Simulation summary

Cs2PtTe2S in P-1, No. 2 by DFT-r2SCAN => bulk modulus K 18 GPa
Se5S (-1 1 1) surface in P1, No. 1 by r²SCAN+rVV10 => surface energy γ 0.2 J/m^2
Cs2BaSiO4 in P21/c by DFT-r2SCAN => bulk modulus K 41 GPa
ordered Cs0.5Rb0.5Sc3Hf4N8 in P2/m, No. 10 by DFT-r2SCAN => magnetic moment per atom 0.0 μB per atom
CaBe2Ge2-type PrNi2As2 (1 0 0) surface, non-spin-polarized by DFT-r2SCAN => E_vac − EF 4.0 eV
Sc2CCl2 in R-3m by r²SCAN+rVV10 => volume 18 A^3/atom
CsSc2Zr5N8 in P-6m2, (0001) surface by r²SCAN+rVV10 => E_vac − EF 2.2 eV
Zr4SiCN4 in R3m, No. 160 by DFT-r2SCAN => bulk modulus K 248 GPa
ordered GaGe0.5Si0.5Se in R3m, No. 160 by DFT-HSE06 => calculated band gap Eg 1.4 eV
MnSc2O4 in Cmcm by r²SCAN+U => volume 11 A^3/atom
TaNiAl in F-43m by DFT-r2SCAN => formation energy per atom -0.4 eV per atom
GeSi2C3 in Cmc21 by r²SCAN+rVV10 => volume 11 A^3/atom